First-principles data

compound & space group & theory & ΔHf [eV/atom] & expt. \\
\hline
YScN2 & #65 & PET-OMAD-S (machine-learned potential) & -1.92 & - \\
aluminium nitride & #160 & DFT-LDA & -1.91 & AlN (hexagonal, P63mc): formation enthalpy -1.651 eV/atom \\
BaInO6I & #149 & HSE06 hybrid DFT & -1.46 & - \\
Sc4SnB2Se & P-6m2 & DFT-LDA & -0.66 & - \\